Calculated properties

Task: estimate the rVV10 result for CSe$_{2}$ (Pbcn, orthorhombic).
Answer: E$_{f}$ 0.7 eV atom⁻¹

Task: estimate the r²SCAN result for W6CoPtNi4 (Amm2).
Answer: length of lattice vector a 2.659 Å, unit-cell edge length b 5.302 Å, c lattice constant 22.88 Å, density 16.39 g cm⁻³, mean nearest-neighbour distance 2.620 Å and shortest Pt–neighbor distance in the first coordination shell 2.651 Å

Q: What does SevenNet-0 (machine-learned potential) give for MoB$_{3}$ (R$\bar{3}$m, rhombohedral)?
A: The modulus of rigidity (Hill average) is 109.8 GPa, the Hill-averaged Young's modulus is 290.5 GPa, the C$_{11}$ is 465.9 GPa, the C$_{12}$ is 233.4 GPa, the C$_{13}$ is 187.2 GPa and the C$_{33}$ is 356.9 GPa.

Q: What does PBEsol give for Mg2Cd2ZnSe5 (Imm2)?
A: The average volume per atom is 26 Å³ per atom.